DFT results

* Ba2HgAs2 in #36: evGW@r2SCAN calculated band gap 0.50 eV
* Ba2HfSe4 in I4/mmm: MACE-MPA-0 (machine-learned potential) volume 31.6 Å³ per atom
* Sc4AgZn2Al in #5: r2SCAN meta-GGA density 4.820 g/cm³, mean distance to the nearest neighbour 2.902 Å, lattice constant a 8.262 Å, lattice constant b 14.31 Å, lattice constant c 8.262 Å, β of the conventional cell 109.5 °
* SrCa4MgS6 in #12: DFT-LDA (remark: doubtful: it includes the strain energy of another functional's geometry) energy of formation -2.18 eV per atom
* CsCl-type LaIn in #221: r2SCAN+rVV10 volume 30.6 Å³ per atom
* YSeCl in #59: HSE06+D3 volume 29.2 Å³ per atom
* LiErNiSn in #216: r2SCAN meta-GGA energy of formation -0.71 eV per atom
* Mn6O in P-31m: PET-OMat-S (machine-learned potential) (remark: doubtful: it relaxed to a cell whose proportions differ from the given one's by over 8%) shear modulus (Hill average) 32.94 GPa, Young's modulus (Hill average) 82.78 GPa, elastic constant C11 104.8 GPa, elastic constant C12 48.87 GPa, elastic constant C13 18.12 GPa, elastic constant C33 130.1 GPa